tetragonal SnMgCu2S4 [No. 121] / phonons at Γ and the response to a field (r2SCAN+rVV10) / AMSET input static dielectric constant ε_0: 9.9 / ħω_po: 38 meV
Cs2MgSnTe4 [I-42m] / phonons at Γ and the response to a field (r2SCAN) / AMSET input static dielectric constant ε_0: 8.1 / ħω_po: 15 meV
rhombohedral GaZnPS [No. 160] / phonons at Γ and the response to a field (r2SCAN) / AMSET input static dielectric constant ε_0: 10.1 / ħω_po: 43 meV
kesterite ZnCu2GeS4 / phonons at Γ and the response to a field (r2SCAN+rVV10) / AMSET input static dielectric constant ε_0: 10.3 / ħω_po: 39 meV
Mg2CdZn2Se5 [Imm2] / phonons at Γ and the response to a field (r2SCAN) / AMSET input static dielectric constant ε_0: 8.4 / ħω_po: 31 meV
monoclinic Cd4GeSe6 [No. 9] / phonons at Γ and the response to a field (r2SCAN+rVV10) / AMSET input static dielectric constant ε_0: 12.1 / ħω_po: 18 meV
monoclinic ordered MgGeAs1.5P0.5 [No. 5], temperature: 600, bands: hse06, carriers: holes, doping: 19 / phonons at Γ and the response to a field (r2SCAN) / AMSET input static dielectric constant ε_0: 11.7 / ħω_po: 40 meV
orthorhombic ZnSrO2 [No. 62], temperature: 300, carriers: electrons, doping: 19 / phonons at Γ and the response to a field (r2SCAN+rVV10) / AMSET input static dielectric constant ε_0: 12.7 / ħω_po: 57 meV